crystal & system & theory & remark & result \\
\hline
SiH3N(CH3)2 adsorbed on Si-terminated tetragonal MoSi2(112) precovered with 16.9 Si per nm² & 1.24 nm² cell & r2SCAN+rVV10//rev-vdW-DF2 & the same calculation in rev-vdW-DF2 missed its lab check on clean surfaces; the surface itself rearranges; the layer has a lower arrangement that the search missed & E$_{ad}$ (negative = bound) -1.26 eV; change in adsorption energy relative to the clean surface (positive = weaker binding) 0.12 eV \\
I2 adsorbed on the hydroxylated (0001) surface of α-Al$_{2}$O$_{3}$, with 15.3 bridging OH groups per nm² & molecularly adsorbed at 0.73 per nm² & HSE06-D3//r2SCAN+rVV10 & not checked against measurements & energy of adsorption, negative when adsorption is favorable -0.87 eV \\
CO adsorbed on α-cristobalite SiO2(101) with 4.9 Si-CH3 per nm² & coverage 0.61 per nm², intact & ωB97M-V//r2SCAN+rVV10 & not checked against measurements; at best metastable, as a reacted form is lower in r2SCAN+rVV10 & energy of adsorption, negative when adsorption is favorable -0.13 eV \\
BCl$_{3}$/hydroxylated m-HfO$_{2}$($\bar{1}$11), OH density 2.3 nm⁻² terminal and 2.3 nm⁻² bridging & molecularly adsorbed at 0.76 per nm² & RPA@PBEsol//r2SCAN+rVV10 & not checked against measurements; a bond of the surface opens & energy of adsorption, negative when adsorption is favorable -2.16 eV \\
AlH3(N(CH3)3) adsorbed on Al-terminated Al3Ta(110) precovered with 3.6 N(CH3)2 per nm² & slab cell with a surface area of 1.4 nm² & optB88-vdW//rev-vdW-DF2 & the same calculation in rev-vdW-DF2 missed its lab check on clean surfaces; an adsorbed state may be short-lived & E$_{ad}$ (negative = bound) -0.68 eV \\
H$_{2}$S adsorbed on hydroxylated bixbyite In$_{2}$O$_{3}$(111) with 3.4 × 10¹⁴ bridging OH per cm² & molecularly adsorbed at 0.56 per nm² & rev-vdW-DF2//r2SCAN+rVV10 & not checked against measurements; at best metastable, as a reacted form is lower in r2SCAN+rVV10 & energy of adsorption, negative when adsorption is favorable -0.56 eV \\
Hf(NEtMe)4 adsorbed on fluorinated wurtzite ZnO(10-10), with 11.9 F per nm² & coverage 0.50 per nm², intact & r2SCAN+rVV10 & not checked against measurements; the surface is metastable, as it has a lower form; a bond of the surface opens & energy of adsorption, negative when adsorption is favorable -2.98 eV \\
OH adsorbed on hydroxylated anatase TiO2(001), with 4.7 terminal OH per nm² & molecularly adsorbed at 0.78 per nm² & HSE06-D3//r2SCAN+rVV10 & not checked against measurements; the real surface's reconstruction is left out & energy of adsorption, negative when adsorption is favorable -0.48 eV \\
H on Br-saturated Si(100)-2×1 (one Br per dimer atom) & areal density of adsorbates: 0.85 nm⁻² & rev-vdW-DF2//r2SCAN+rVV10 & not checked against measurements; a bond of the surface opens & energy of adsorption, negative when adsorption is favorable -1.30 eV; adsorption energy referenced to half a gas-phase H$_{2}$ molecule 1.12 eV \\
Rh(111) with adsorbed HCN & - & RPBE//rev-vdW-DF2 & the same calculation in rev-vdW-DF2 missed its lab check & E$_{ad}$ (negative = bound) -0.79 eV; formation energy relative to CH$_{4}$(g), NH$_{3}$(g) and H$_{2}$(g) 2.41 eV \\
Ni(acac)2 adsorbed on Si-terminated NiSi2(111) & acac: acetylacetonate & RPBE//rev-vdW-DF2 & the same calculation in rev-vdW-DF2 missed its lab check & E$_{ad}$ (negative = bound) 0.11 eV; E$_{f}$ (vs. Ni(s), CH$_{4}$(g), H$_{2}$O(g), H$_{2}$(g)) 12.96 eV \\
Mo(NMe2)4 adsorbed on β-Si3N4(0001) with 6.0 NH2 and 6.0 NH per nm² & molecularly adsorbed at 0.67 per nm² & rev-vdW-DF2//r2SCAN+rVV10 & not checked against measurements & energy of adsorption, negative when adsorption is favorable -0.51 eV \\
SiHMe3 adsorbed on bare Pt(111) & coverage 0.94 per nm², intact & r2SCAN+rVV10 & this method missed its lab check; at best metastable, as a reacted form is lower in r2SCAN+rVV10 & energy of adsorption, negative when adsorption is favorable -0.64 eV \\
PH$_{3}$ over Mo(110) half covered by a (2×1) O adlayer in threefold hollows & molecularly adsorbed at 0.89 per nm² & rev-vdW-DF2 & not checked against measurements & energy of adsorption, negative when adsorption is favorable -1.07 eV \\
EtCpH adsorbed on the Ir(111) surface & EtCpH: 1-ethylcyclopentadiene & RPBE//rev-vdW-DF2 & the same calculation in rev-vdW-DF2 missed its lab check & E$_{ad}$ (negative = bound) -0.65 eV; ΔE$_{f}$ [CH$_{4}$(g)/H$_{2}$(g) reference] 7.30 eV \\
MoO$_{2}$Cl$_{2}$ on the bare GaN(10$\bar{1}$0) surface & molecularly adsorbed at 1.01 per nm² & ωB97M-V//r2SCAN+rVV10 & not checked against measurements; partly dissociated, with a bond stretched by over 18%; at best metastable, as a reacted form is lower in r2SCAN+rVV10 & energy of adsorption, negative when adsorption is favorable -3.06 eV \\